Simulation summary

With r²SCAN and HSE06, we obtain for Gd<sub>2</sub>Zr<sub>2</sub>O<sub>7</sub> (gadolinium zirconium oxide) (space group C2/m, no. 12) a static k value of 10.8. Measurements on Gd2Zr2O7 (pyrochlore, Fd-3m) find a static permittivity of 33.